{"formula": "junction between AlAs0.625P0.1875Sb0.1875 and Ge (substrate: Ge(110))", "xc": "HSE06+SOC", "remark": "this method failed a lab check: barrier for electrons", "electron barrier from the first layer into the second [eV]": 0.116}
{"formula": "junction between In0.4375Al0.5625As and In0.5625Ga0.4375As0.75Sb0.25 (substrate: InP(001))", "xc": "HSE06+SOC", "electron barrier from the first layer into the second [eV]": -0.516, "hole barrier from the first layer into the second [eV]": -0.639, "calculated first layer's gap [eV]": 1.528, "calculated second layer's gap [eV]": 0.372}
{"formula": "interface between Ru2Si and Si(100), with Be segregation", "xc": "r2SCAN meta-GGA", "interface energy [J/m²]": -0.20}
{"formula": "BaWO4(101) [I4_1/a]/BaZnO2(10-10) [P3_121] heterojunction", "xc": "r²SCAN+rVV10 with HSE06 band edges", "valence offset (film less substrate) [eV]": -2.11, "conduction offset (film less substrate) [eV]": 0.12}
{"formula": "junction between Hg0.4375Mg0.5625S0.5Se0.5 and CdS (substrate: InP(001))", "xc": "HSE06+SOC", "electron barrier from the first layer into the second [eV]": 0.021, "hole barrier from the first layer into the second [eV]": 0.243, "calculated first layer's gap [eV]": 1.828, "calculated second layer's gap [eV]": 2.092}
{"formula": "PtCoO2(0001) [R-3m] contact on SrCaSn(001) [Pnma]", "xc": "r²SCAN+rVV10 with HSE06 band edges", "remark": "this method failed a lab check: a barrier's change between two metals on one substrate", "electron barrier [eV]": 0.41, "hole barrier [eV]": 0.20}
{"formula": "CuI(110) [F-43m]/CuAlTe2(110) [I-42d] heterojunction, fit 2", "xc": "r²SCAN+rVV10 with dielectric-dependent hybrid r²SCAN band edges", "remark": "this method missed its lab check", "valence offset (film less substrate) [eV]": -0.25, "conduction offset (film less substrate) [eV]": 0.46}
{"formula": "Cd(0001) on GaPO4(01−12) (berlinite structure)", "xc": "r²SCAN+rVV10", "spacing [Å]": 2.20}
{"formula": "interface between Hf2Au and CdS(10-10)", "xc": "r²SCAN with HSE06 band edges", "remark": "this method failed its lab check", "electron barrier [eV]": 0.30, "hole barrier [eV]": 1.86}
{"formula": "NaCl(110) covered by Cr(110)", "xc": "r²SCAN+rVV10", "spacing [Å]": 2.24}
{"formula": "crystalline TiAlN2 on amorphous HfSiO4 with 4.5 O/nm² between them", "xc": "r²SCAN with HSE06 band edges", "remark": "a learned potential made the glass; doubtful", "hole barrier [eV]": 3.766}
{"formula": "crystalline HfVN2 on top of amorphous Al2O3, interfacial oxygen 2 nm⁻²", "xc": "r²SCAN with HSE06 band edges", "remark": "a learned potential made the glass; doubtful", "hole barrier [eV]": 4.677}
{"formula": "crystalline V3Sc on top of amorphous Al2O3", "xc": "r2SCAN meta-GGA", "remark": "a learned potential made the glass; this method failed its lab check", "effective work function [eV]": 3.578}
{"formula": "La2SiO5(−101) covered by Cu(001)", "xc": "r²SCAN+rVV10 with HSE06 band edges", "electron barrier [eV]": 2.57}
{"formula": "Ru-terminated RuSi(111) covered by Na(110)", "xc": "r²SCAN+rVV10", "work of separation [J/m²]": 1.48, "work of adhesion (at most twice the metal's surface energy) [J/m²]": 0.53, "contact angle [degrees]": 0, "spacing [Å]": 2.02}
{"formula": "crystalline Hf3TiC4 on top of amorphous ZrO2, interfacial oxygen 2 nm⁻²", "xc": "r2SCAN meta-GGA", "remark": "a learned potential made the glass", "work function of the parted electrode [eV]": 4.677, "unrelaxed work of separation [J/m²]": 4.606}